DFT results

According to rev-vdW-DF2//r²SCAN+rVV10, the reaction Ga(C2H5)3(g) + NH2* → NH(Ga(C2H5)2)* + C2H6(g) (exchange with a surface group; the two bonds swap partners) at a surface Al atom on (0001) surface of AlN, hydrogen-terminated away from the reaction site (0.75 ML H coverage, H on an adjacent Al, 1.00 nm² surface cell) (remark: not checked against measurements; the surface rearranged as it relaxed) has a net reaction energy including product desorption, from separated reactants to separated products of -1.10 eV, a pre-desorption reaction energy, from separated reactants to adsorbed products of -1.66 eV and a desorption energy E_des (gaseous product) of 0.56 eV.

According to DFT-r2SCAN, CrSi2 in P6222 (C40 structure, in tension along [2-1-10], other stresses relaxed) has a length of the most stretched Cr–Si bond at 12.5% tensile strain of 2.782 Å, a length of the most stretched Cr–Si bond at 15% tensile strain of 2.838 Å, a length of the most stretched Cr–Si bond at 17.5% tensile strain of 2.897 Å, a length of the most stretched Cr–Si bond at 20% tensile strain of 2.957 Å and a length of the most stretched Cr–Si bond at 22.5% tensile strain of 3.024 Å.